Relaxed structures from a DFT study of interstitial O near the interface of amorphous Al2O3 on β-Ga2O3(-201)

They can include metastable forms and reference structures, such as a clean host or a free molecule. Learned potentials proposed many of the starting structures, and made any amorphous part.

A periodic cell (Al48Ga60O163, charge +1, net moment 1 μB), relaxed in r2SCAN:
271
Lattice="10.5862 0 0 0.3246 10.5813 0 0 0 25.3893" pbc="T T T"
Al 0.466 9.922 0.011
Ga 5.977 8.67 0.113
Ga 3.692 6.644 0.198
Ga 9.893 2.239 0.329
Ga 7.833 0.133 0.401
Ga 1.707 4.215 0.437
O 3.392 4.844 0.811
O 5.459 6.928 0.769
O 7.617 9.062 1.018
O 0.998 2.654 1.077
O 6.222 4.011 1.142
O 0.414 5.495 1.051
O 8.406 6.119 1.135
O 4.773 9.941 1.086
O 9.6 0.455 1.161
O 6.665 1.426 1.247
O 3.893 1.902 1.225
O 2.621 7.678 1.26
O 10.503 8.473 1.28
O 1.857 10.415 1.295
O 8.828 3.374 1.381
Ga 6.477 5.865 1.99
Ga 4.358 3.75 2.072
Ga 3.225 9.259 2.14
Ga 2.094 1.585 2.216
Ga 1.058 7.164 2.216
Ga 8.713 8.002 2.15
Ga 5.078 0.785 2.4
Ga 9.41 4.922 2.446
Ga 7.288 2.887 2.46
Ga 10.863 10.095 2.605
O 4.964 5.291 3.117
O 7.145 7.336 3.123
O 2.786 3.19 3.157
O 9.927 6.686 3.222
O 3.327 0.366 3.275
O 5.524 2.517 3.313
O 7.695 4.625 3.332
O 2.091 6.011 3.414
O 4.299 8.167 3.387
O 1.501 8.807 3.381
O 9.283 9.425 3.424
O 0.652 1.052 3.48
O 6.472 10.241 3.47
O 8.354 1.757 3.569
O 10.544 3.912 3.557
Ga 3.805 6.476 3.934
Ga 6.006 8.516 3.953
Ga 7.816 0.087 4.093
Ga 10.035 2.246 4.132
Ga 1.683 4.338 4.061
Ga 3.199 0.504 5.13
Ga 9.808 6.83 5.084
Ga 5.399 2.642 5.17
Ga 7.591 4.747 5.175
Ga 1.405 8.926 5.216
O 4.909 0.944 5.657
O 7.104 3.066 5.714
O 9.292 5.178 5.718
O 0.882 7.254 5.731
O 3.086 9.406 5.713
O 5.888 8.676 5.836
O 7.724 0.238 5.934
O 4.25 3.819 5.949
O 1.52 4.464 5.928
O 6.429 5.919 5.934
O 3.692 6.582 5.851
O 8.656 8.005 5.864
O 2.085 1.691 5.972
O 9.9 2.368 5.984
O 10.837 10.148 5.972
Ga 1.928 6.209 6.942
Ga 7.097 7.446 6.868
Ga 4.114 8.308 6.886
Ga 9.274 9.545 6.892
Ga 6.28 10.454 6.857
Ga 0.531 1.114 6.996
Ga 8.15 2.016 6.962
Ga 2.709 3.224 6.976
Ga 10.317 4.12 6.973
Ga 4.877 5.356 6.951
O 7.533 9.154 7.823
O 6.558 1.458 7.886
O 4.712 9.876 7.863
O 9.32 0.762 7.991
O 0.939 2.884 7.989
O 8.753 3.556 8.01
O 3.128 5.006 7.98
O 0.384 5.63 8.002
O 5.299 7.122 7.959
O 2.547 7.761 7.953
O 1.57 0.051 8.237
O 3.751 2.164 8.224
O 5.91 4.3 8.229
O 8.105 6.422 8.209
O 10.274 8.509 8.212
Ga 3.285 0.469 8.766
Ga 5.439 2.611 8.794
Ga 7.597 4.754 8.795
Ga 9.815 6.815 8.775
Ga 1.393 8.945 8.762
Ga 7.546 9.165 9.643
O 6.191 10.56 9.662
Ga 9.159 0.946 9.842
Ga 0.79 3.054 9.841
Ga 2.977 5.158 9.843
Ga 5.144 7.296 9.82
O 0.279 1.374 10.395
O 2.491 3.476 10.397
O 4.662 5.621 10.418
O 6.848 7.695 10.418
O 9.035 9.828 10.413
O 3.157 0.63 10.643
O 10.215 4.258 10.614
O 1.817 6.348 10.646
O 9.658 7.006 10.647
O 1.255 9.101 10.633
O 8.007 2.123 10.672
O 5.303 2.748 10.673
O 7.466 4.9 10.675
O 4.006 8.478 10.651
O 6.258 10.518 11.05
Ga 1.316 0.304 11.608
Ga 3.521 2.431 11.666
Ga 8.684 3.685 11.65
Ga 5.678 4.582 11.691
Ga 0.254 5.779 11.68
Ga 7.885 6.642 11.716
Ga 2.436 7.866 11.656
Ga 10.083 8.746 11.67
Ga 6.488 1.688 11.847
Ga 4.508 9.988 11.807
O 1.959 1.825 12.618
O 4.118 3.992 12.647
O 10.687 10.304 12.622
O 6.311 6.097 12.697
O 8.51 8.2 12.652
O 2.823 9.629 12.709
O 4.689 1.23 12.798
O 9.703 2.606 12.841
O 6.912 3.353 12.783
O 1.288 4.695 12.847
O 9.111 5.433 12.769
O 0.675 7.548 12.783
O 7.511 0.496 12.925
O 5.643 8.926 12.913
O 3.445 6.863 12.952
Ga 9.23 0.924 13.377
Ga 0.814 3.021 13.401
Ga 7.355 9.37 13.425
Ga 2.951 5.167 13.463
Ga 5.141 7.265 13.5
Al 2.763 9.76 14.483
Al 4.643 1.246 14.591
Al 6.869 3.425 14.592
Al 9.126 5.517 14.601
Al 0.554 7.658 14.607
O 6.279 1.799 15.033
O 4.421 10.181 14.972
O 8.537 3.901 15.089
O 10.763 5.991 15.114
O 1.268 0.281 15.163
O 9.085 1.009 15.209
O 0.725 2.946 15.228
O 5.645 4.575 15.234
O 2.151 8.254 15.176
O 2.864 5.071 15.27
O 7.998 6.702 15.314
O 5.308 7.388 15.339
O 7.255 9.508 15.268
O 3.497 2.347 15.389
O 9.977 8.777 15.397
Al 1.833 1.75 16.039
Al 6.425 6.112 15.965
Al 7.302 0.696 16.122
Al 4.048 3.933 16.119
Al 9.629 2.756 16.226
Al 5.551 9.069 16.177
Al 10.492 10.373 16.188
Al 1.346 5.169 16.448
Al 8.454 8.305 16.426
Al 2.334 8.318 16.985
O 5.637 0.142 17.07
O 0.105 1.401 17.144
O 7.965 2.276 17.072
O 10.469 4.194 17.195
O 8.716 10.215 17.244
O 1.495 6.79 17.346
O 6.738 8.075 17.338
O 3.94 9.06 17.273
O 2.643 4.191 17.439
O 6.939 5.252 17.408
O 1.028 9.471 17.463
O 2.6 1.049 17.559
O 5.092 3.52 17.68
O 9.307 7.202 17.703
Al 4.084 0.151 17.928
Al 6.972 3.412 18.11
Al 1.077 0.441 18.295
Al 8.224 5.94 18.374
Al 3.804 4.116 18.735
Al 0.325 7.418 18.684
Al 7.773 0.521 18.816
Al 10.215 4.101 18.928
O 8.463 4.249 19.003
Al 6.617 8.259 19.117
O 6.628 1.903 19.178
O 10.691 5.753 19.558
O 2.088 7.908 19.619
O 4.364 0.443 19.672
O 4.165 5.565 19.662
O 7.484 6.804 19.724
O 4.915 8.336 19.712
O 7.537 9.623 19.71
O 9.142 0.679 19.888
O 0.464 2.867 19.861
O 10.283 8.598 19.918
O 1.153 0.169 19.961
O 3.482 2.934 20.005
Al 3.596 7.176 20.118
Al 5.207 2.063 20.282
Al 1.938 3.066 20.825
Al 4.415 9.709 20.798
Al 10.541 1.272 20.918
Al 1.231 9.102 20.864
Al 9.033 9.593 20.892
O 5.813 3.716 20.958
Al 5.026 5.295 21.335
Al 0.324 5.815 21.307
Al 7.983 6.484 21.396
O 1.663 4.657 21.67
O 9.241 5.231 21.834
O 4.082 6.858 21.801
O 2.913 9.422 21.764
O 8.646 8.023 21.925
O 10.595 10.231 21.919
O 5.394 1.47 21.974
O 1.57 1.815 21.955
O 0.899 7.332 21.984
O 6.404 6.231 22.072
O 5.546 9.31 22.083
O 9.492 2.197 22.218
O 8.141 10.553 22.302
Al 6.158 0.065 22.742
Al 5.612 3.131 22.758
O 4.293 4.401 22.76
Al 5.484 7.633 22.823
Al 8.894 3.725 22.885
Al 9.257 0.639 23.214
Al 2.654 4.75 23.168
O 7.2 3.695 23.481
Al 3.112 9.401 23.555
Al 1.748 1.707 23.678
Al 0.988 7.363 23.723
Al 8.631 8.266 23.682
O 6.921 7.947 23.985
O 3.066 0.521 24.094
O 2.072 3.393 24.146
O 2.201 6.127 24.201
O 9.877 7.021 24.224
O 4.274 8.149 24.184
O 1.531 8.945 24.247
O 0.242 1.016 24.346
O 5.281 2.41 24.401
O 9.771 4.123 24.388
O 9.414 9.712 24.388
O 6.214 10.489 24.497
O 8.268 1.656 24.657
Al 4.501 0.962 25.135
Al 6.833 2.869 25.135
Al 9.599 5.633 25.276

A periodic cell (Al48Ga60O163), relaxed in r2SCAN:
271
Lattice="10.5862 0 0 0.3246 10.5813 0 0 0 25.3893" pbc="T T T"
Al 0.47 9.925 0.008
Ga 5.981 8.674 0.11
Ga 3.696 6.645 0.2
Ga 9.897 2.24 0.328
Ga 7.835 0.137 0.396
Ga 1.712 4.218 0.438
O 3.398 4.845 0.812
O 5.465 6.928 0.763
O 0.419 5.498 1.049
O 7.621 9.066 1.012
O 1.002 2.656 1.076
O 6.226 4.016 1.139
O 8.412 6.125 1.129
O 4.776 9.946 1.08
O 9.604 0.458 1.158
O 6.668 1.433 1.241
O 3.896 1.906 1.223
O 2.623 7.681 1.256
O 10.506 8.473 1.272
O 1.86 10.417 1.292
O 8.831 3.378 1.377
Ga 6.482 5.866 1.989
Ga 4.362 3.752 2.077
Ga 8.718 8.004 2.143
Ga 3.229 9.263 2.14
Ga 2.097 1.588 2.219
Ga 1.062 7.169 2.218
Ga 5.078 0.791 2.404
Ga 9.416 4.926 2.443
Ga 7.292 2.891 2.461
Ga 10.865 10.099 2.6
O 4.968 5.296 3.115
O 7.151 7.338 3.114
O 2.787 3.195 3.156
O 9.93 6.689 3.22
O 3.327 0.368 3.272
O 5.527 2.525 3.309
O 7.699 4.636 3.321
O 2.098 6.01 3.409
O 4.307 8.164 3.372
O 1.497 8.806 3.373
O 9.287 9.424 3.417
O 6.482 10.238 3.45
O 0.653 1.055 3.477
O 8.363 1.752 3.554
O 10.55 3.911 3.55
Ga 3.808 6.479 3.938
Ga 6.012 8.517 3.949
Ga 7.82 0.086 4.09
Ga 10.038 2.248 4.135
Ga 1.686 4.341 4.068
Ga 3.203 0.5 5.137
Ga 9.805 6.838 5.087
Ga 5.408 2.646 5.176
Ga 7.592 4.766 5.167
Ga 1.392 8.93 5.212
O 4.922 0.941 5.619
O 7.122 3.077 5.676
O 9.298 5.18 5.705
O 0.885 7.251 5.719
O 3.08 9.393 5.674
O 3.693 6.58 5.848
O 5.895 8.669 5.819
O 7.733 0.237 5.923
O 1.523 4.465 5.932
O 6.429 5.925 5.937
O 8.657 8.012 5.872
O 2.09 1.693 5.972
O 9.906 2.373 5.984
O 4.253 3.819 5.952
O 10.837 10.153 5.975
Ga 8.149 2.028 6.948
Ga 1.925 6.213 6.946
Ga 7.09 7.462 6.879
Ga 4.111 8.315 6.868
Ga 9.266 9.558 6.908
Ga 6.279 10.47 6.862
Ga 0.539 1.114 7.008
Ga 2.719 3.218 6.991
Ga 10.318 4.127 6.975
Ga 4.88 5.356 6.962
O 6.556 1.489 7.821
O 7.522 9.17 7.832
O 4.687 9.887 7.785
O 2.544 7.767 7.942
O 9.323 0.77 7.988
O 0.941 2.889 7.992
O 8.752 3.566 8
O 3.124 5.008 7.984
O 0.373 5.645 7.998
O 5.293 7.125 7.955
O 1.59 0.057 8.242
O 3.759 2.157 8.235
O 5.906 4.291 8.233
O 8.1 6.422 8.202
O 10.281 8.517 8.205
Ga 3.326 0.448 8.784
Ga 5.458 2.582 8.805
Ga 7.591 4.756 8.791
Ga 9.8 6.835 8.774
Ga 1.399 8.955 8.759
O 5.779 0 9.673
Ga 7.439 9.264 9.668
Ga 9.146 0.944 9.841
Ga 0.787 3.05 9.848
Ga 2.976 5.157 9.85
Ga 5.141 7.305 9.818
O 0.267 1.373 10.393
O 2.485 3.477 10.405
O 4.659 5.63 10.417
O 6.84 7.715 10.412
O 9.002 9.832 10.404
O 10.211 4.257 10.616
O 1.813 6.348 10.649
O 9.652 7.01 10.646
O 3.989 8.477 10.645
O 1.242 9.102 10.629
O 3.134 0.632 10.655
O 8.001 2.132 10.663
O 5.298 2.769 10.678
O 7.463 4.91 10.67
O 6.211 10.564 11.117
Ga 1.316 0.306 11.603
Ga 8.672 3.688 11.649
Ga 3.517 2.429 11.681
Ga 5.671 4.576 11.685
Ga 0.243 5.785 11.677
Ga 7.87 6.656 11.703
Ga 2.425 7.873 11.658
Ga 10.061 8.756 11.654
Ga 6.481 1.671 11.835
Ga 4.519 9.981 11.797
O 1.94 1.832 12.62
O 4.105 4.008 12.648
O 10.681 10.306 12.615
O 6.304 6.093 12.696
O 8.499 8.205 12.653
O 2.821 9.629 12.708
O 4.66 1.266 12.829
O 9.691 2.611 12.845
O 6.908 3.351 12.779
O 9.101 5.44 12.767
O 0.665 7.555 12.78
O 1.273 4.704 12.854
O 5.626 8.914 12.943
O 7.511 0.506 12.954
O 3.434 6.869 12.959
Ga 9.231 0.925 13.382
Ga 0.802 3.027 13.4
Ga 7.34 9.378 13.419
Ga 2.938 5.173 13.463
Ga 5.133 7.254 13.51
Al 2.759 9.765 14.479
Al 4.632 1.255 14.607
Al 6.861 3.425 14.583
Al 9.117 5.522 14.595
Al 0.545 7.666 14.601
O 4.41 10.188 14.986
O 6.27 1.807 15.052
O 8.526 3.906 15.09
O 10.752 5.999 15.115
O 1.262 0.285 15.161
O 9.087 1.02 15.215
O 0.717 2.951 15.229
O 5.639 4.577 15.233
O 2.142 8.26 15.177
O 2.853 5.077 15.272
O 7.989 6.704 15.315
O 7.247 9.508 15.271
O 3.485 2.355 15.405
O 5.295 7.381 15.352
O 9.971 8.783 15.396
Al 1.821 1.751 16.044
Al 6.42 6.11 15.965
Al 7.295 0.696 16.126
Al 4.039 3.941 16.121
Al 9.623 2.757 16.222
Al 5.544 9.071 16.178
Al 10.485 10.378 16.191
Al 1.336 5.179 16.449
Al 8.446 8.313 16.424
Al 2.326 8.325 16.987
O 5.628 0.143 17.072
O 0.106 1.408 17.145
O 7.967 2.278 17.081
O 10.462 4.199 17.193
O 8.714 10.22 17.241
O 1.484 6.799 17.346
O 6.736 8.08 17.34
O 3.934 9.059 17.28
O 2.636 4.208 17.447
O 6.935 5.253 17.41
O 1.022 9.479 17.46
O 2.592 1.05 17.564
O 5.085 3.531 17.677
O 9.3 7.204 17.701
Al 4.076 0.152 17.93
Al 6.967 3.415 18.11
Al 1.065 0.442 18.302
Al 8.219 5.944 18.373
Al 3.803 4.125 18.736
Al 0.314 7.425 18.689
Al 7.792 0.546 18.825
Al 10.213 4.104 18.927
O 8.461 4.256 19.005
Al 6.626 8.273 19.116
O 6.62 1.915 19.174
O 10.697 5.75 19.556
O 2.106 7.911 19.615
O 4.362 0.448 19.674
O 4.175 5.569 19.665
O 7.484 6.81 19.723
O 4.925 8.343 19.715
O 7.544 9.636 19.706
O 9.153 0.688 19.881
O 0.468 2.871 19.857
O 10.299 8.586 19.921
O 1.174 0.17 19.965
O 3.485 2.942 20.007
Al 3.608 7.182 20.118
Al 5.209 2.067 20.28
Al 1.938 3.066 20.823
Al 4.415 9.714 20.798
Al 10.532 1.27 20.904
Al 1.233 9.1 20.851
Al 9.058 9.604 20.864
O 5.816 3.721 20.963
Al 5.033 5.3 21.338
Al 0.33 5.821 21.303
Al 7.991 6.493 21.393
O 1.666 4.657 21.669
O 9.246 5.237 21.833
O 4.092 6.862 21.802
O 2.919 9.42 21.767
O 8.65 8.03 21.92
O 10.603 10.235 21.918
O 5.399 1.474 21.974
O 1.578 1.819 21.954
O 0.916 7.325 21.99
O 6.412 6.235 22.073
O 5.55 9.316 22.083
O 9.502 2.204 22.224
O 8.149 10.554 22.302
Al 6.168 0.069 22.738
Al 5.617 3.135 22.759
O 4.298 4.408 22.765
Al 5.492 7.64 22.821
Al 8.901 3.729 22.884
Al 9.265 0.642 23.206
Al 2.656 4.752 23.166
O 7.205 3.699 23.482
Al 3.117 9.404 23.554
Al 1.752 1.709 23.675
Al 0.995 7.365 23.724
Al 8.637 8.277 23.67
O 6.927 7.954 23.983
O 3.071 0.524 24.094
O 2.077 3.396 24.146
O 2.208 6.127 24.205
O 9.882 7.029 24.221
O 4.281 8.154 24.183
O 1.538 8.947 24.248
O 0.249 1.018 24.347
O 5.285 2.414 24.401
O 9.777 4.131 24.386
O 9.421 9.718 24.386
O 6.221 10.495 24.493
O 8.274 1.661 24.657
Al 4.507 0.964 25.135
Al 6.838 2.872 25.136
Al 9.605 5.641 25.271

A periodic cell (Al48Ga60O163, charge -1, net moment 1 μB), relaxed in r2SCAN:
271
Lattice="10.5862 0 0 0.3246 10.5813 0 0 0 25.3893" pbc="T T T"
Al 0.461 9.914 0.009
Ga 5.975 8.662 0.116
Ga 3.693 6.624 0.218
Ga 9.877 2.229 0.337
Ga 7.821 0.13 0.404
Ga 1.707 4.207 0.451
O 3.392 4.829 0.827
O 5.462 6.916 0.77
O 7.624 9.047 1.001
O 0.986 2.643 1.07
O 0.413 5.49 1.054
O 8.409 6.125 1.131
O 4.774 9.936 1.079
O 9.593 0.442 1.158
O 6.654 1.428 1.243
O 3.891 1.895 1.238
O 6.203 4.006 1.163
O 2.619 7.67 1.261
O 10.506 8.461 1.27
O 1.845 10.403 1.28
O 8.8 3.373 1.369
Ga 6.468 5.855 2.014
Ga 4.356 3.737 2.12
Ga 8.712 7.988 2.145
Ga 3.224 9.253 2.138
Ga 2.084 1.576 2.205
Ga 1.055 7.164 2.234
Ga 5.07 0.791 2.444
Ga 7.268 2.882 2.496
Ga 9.4 4.924 2.451
Ga 10.864 10.084 2.604
O 4.95 5.297 3.131
O 7.141 7.333 3.131
O 3.29 0.341 3.242
O 2.762 3.184 3.153
O 9.917 6.693 3.232
O 7.683 4.648 3.312
O 5.523 2.502 3.358
O 2.091 6.002 3.412
O 4.301 8.157 3.39
O 1.503 8.8 3.381
O 9.292 9.392 3.418
O 6.5 10.199 3.419
O 0.65 1.046 3.471
O 8.372 1.714 3.52
O 10.541 3.899 3.534
Ga 3.795 6.476 3.968
Ga 6.001 8.507 3.978
Ga 7.829 0.058 4.091
Ga 10.026 2.237 4.132
Ga 1.67 4.335 4.073
Ga 3.128 0.493 5.1
Ga 9.771 6.879 5.109
Ga 7.584 4.798 5.167
Ga 1.388 8.919 5.228
Ga 5.458 2.546 5.308
O 4.868 0.819 5.486
O 7.197 3.081 5.596
O 9.3 5.202 5.68
O 0.872 7.244 5.715
O 3.074 9.388 5.713
O 7.727 0.186 5.91
O 1.53 4.466 5.933
O 3.682 6.571 5.869
O 8.619 8.025 5.948
O 5.871 8.659 5.861
O 10.822 10.144 5.947
O 2.083 1.701 5.98
O 9.913 2.384 5.965
O 4.278 3.778 5.974
O 6.423 5.945 5.952
Ga 6.221 10.403 6.814
Ga 4.088 8.325 6.94
Ga 0.51 1.123 6.984
Ga 8.115 2.036 6.972
Ga 2.73 3.217 7.02
Ga 10.328 4.14 6.952
Ga 4.886 5.333 6.971
Ga 1.919 6.212 6.956
Ga 7.066 7.468 6.972
Ga 9.244 9.589 6.951
O 6.263 1.59 7.373
O 9.342 0.767 7.926
O 4.713 9.88 7.935
O 0.945 2.904 7.993
O 8.777 3.598 7.951
O 3.124 5.013 7.994
O 0.363 5.659 7.994
O 5.281 7.113 7.975
O 2.52 7.771 7.951
O 7.438 9.26 7.96
O 1.565 0.054 8.202
O 5.924 4.295 8.241
O 8.09 6.409 8.228
O 10.27 8.52 8.199
O 3.774 2.191 8.284
Ga 3.262 0.501 8.762
Ga 5.544 2.565 8.835
Ga 7.611 4.725 8.821
Ga 9.786 6.846 8.784
Ga 1.376 8.967 8.763
O 7.296 1.77 9.256
Ga 9.052 0.986 9.8
Ga 5.158 7.255 9.847
Ga 7.305 9.407 9.828
Ga 0.759 3.052 9.856
Ga 2.981 5.146 9.865
O 0.234 1.367 10.351
O 2.46 3.482 10.425
O 4.666 5.591 10.449
O 6.848 7.709 10.402
O 8.998 9.84 10.384
O 3.086 0.639 10.627
O 3.982 8.445 10.61
O 1.228 9.106 10.623
O 5.277 2.783 10.725
O 10.207 4.258 10.663
O 7.483 4.875 10.693
O 1.823 6.354 10.651
O 9.656 7.004 10.653
O 6.133 10.564 10.656
O 8.241 2.017 11.162
Ga 1.295 0.319 11.586
Ga 10.045 8.784 11.634
Ga 4.595 9.987 11.645
Ga 6.448 1.522 11.705
Ga 3.519 2.427 11.664
Ga 5.686 4.528 11.737
Ga 0.263 5.793 11.679
Ga 7.868 6.655 11.684
Ga 2.429 7.894 11.655
Ga 8.69 3.74 11.804
O 1.96 1.825 12.627
O 10.652 10.34 12.607
O 4.694 1.184 12.746
O 4.098 3.978 12.695
O 6.306 6.101 12.693
O 8.507 8.189 12.651
O 2.838 9.629 12.662
O 6.888 3.378 12.828
O 9.099 5.456 12.802
O 0.663 7.563 12.771
O 1.288 4.723 12.877
O 5.642 8.919 12.859
O 7.422 0.447 12.964
O 9.735 2.697 13.026
O 3.434 6.877 12.957
Ga 9.149 0.985 13.281
Ga 0.872 3.036 13.447
Ga 7.336 9.326 13.437
Ga 2.956 5.185 13.473
Ga 5.136 7.276 13.475
Al 2.771 9.757 14.428
Al 4.653 1.229 14.54
Al 6.848 3.425 14.599
Al 9.112 5.515 14.625
Al 0.543 7.654 14.582
O 4.423 10.173 14.962
O 1.283 0.277 15.147
O 6.264 1.798 15.059
O 8.507 3.912 15.148
O 10.752 5.992 15.125
O 2.143 8.257 15.15
O 9.068 1.008 15.174
O 0.78 2.979 15.284
O 5.629 4.58 15.256
O 2.864 5.076 15.284
O 7.988 6.704 15.333
O 5.3 7.392 15.324
O 7.24 9.481 15.28
O 3.514 2.329 15.378
O 9.971 8.767 15.385
Al 1.856 1.733 16.037
Al 6.409 6.119 15.973
Al 7.31 0.678 16.1
Al 4.046 3.922 16.113
Al 10.491 10.376 16.137
Al 9.627 2.739 16.221
Al 5.54 9.065 16.17
Al 1.336 5.147 16.441
Al 8.45 8.31 16.427
Al 2.324 8.312 16.951
O 5.632 0.118 17.084
O 0.095 1.381 17.127
O 7.972 2.237 17.11
O 10.45 4.191 17.206
O 8.714 10.195 17.225
O 1.496 6.783 17.345
O 6.723 8.052 17.34
O 3.929 9.047 17.269
O 2.635 4.175 17.446
O 6.923 5.246 17.418
O 1.022 9.457 17.441
O 2.591 1.035 17.565
O 5.084 3.511 17.683
O 9.301 7.196 17.706
Al 4.077 0.137 17.928
Al 6.963 3.402 18.112
Al 1.054 0.417 18.283
Al 8.211 5.94 18.371
Al 3.799 4.109 18.734
Al 0.321 7.419 18.683
Al 7.79 0.551 18.796
Al 10.204 4.1 18.934
O 8.451 4.253 19.013
Al 6.621 8.269 19.11
O 6.612 1.911 19.187
O 10.697 5.744 19.561
O 2.099 7.9 19.629
O 4.355 0.44 19.677
O 4.169 5.555 19.667
O 7.478 6.807 19.724
O 4.919 8.335 19.714
O 7.542 9.634 19.69
O 9.144 0.684 19.871
O 0.458 2.868 19.865
O 10.296 8.58 19.918
O 1.164 0.163 19.953
O 3.481 2.934 20.015
Al 3.604 7.171 20.114
Al 5.204 2.059 20.289
Al 1.932 3.057 20.827
Al 1.226 9.095 20.849
Al 4.408 9.705 20.8
Al 10.522 1.265 20.896
Al 9.049 9.603 20.851
O 5.81 3.711 20.98
Al 5.027 5.29 21.343
Al 0.324 5.814 21.307
Al 7.985 6.488 21.392
O 1.661 4.649 21.677
O 9.238 5.23 21.835
O 4.088 6.855 21.8
O 2.913 9.419 21.771
O 8.643 8.026 21.919
O 10.596 10.232 21.91
O 5.389 1.467 21.984
O 1.573 1.809 21.958
O 0.908 7.316 21.998
O 6.407 6.227 22.074
O 5.546 9.308 22.082
O 9.493 2.199 22.224
O 8.142 10.551 22.297
Al 6.163 0.061 22.741
Al 5.611 3.126 22.775
O 4.293 4.403 22.776
Al 5.486 7.632 22.823
Al 8.891 3.723 22.891
Al 9.259 0.634 23.206
Al 2.649 4.741 23.176
O 7.199 3.694 23.499
Al 3.114 9.397 23.56
Al 1.747 1.699 23.681
Al 0.991 7.355 23.731
Al 8.631 8.267 23.672
O 6.921 7.943 23.983
O 3.07 0.517 24.103
O 2.072 3.385 24.154
O 2.204 6.118 24.212
O 9.877 7.019 24.223
O 4.277 8.145 24.184
O 1.533 8.938 24.247
O 0.241 1.008 24.345
O 5.282 2.403 24.415
O 9.773 4.128 24.387
O 9.418 9.707 24.38
O 6.222 10.484 24.495
O 8.266 1.648 24.658
Al 4.51 0.95 25.157
Al 6.831 2.865 25.164
Al 9.601 5.633 25.278
